Computed values

compound  symmetry  functional  ΔEf [eV per atom]
RbK₂TlCl₄  P2/m  r2SCAN meta-GGA  -2.0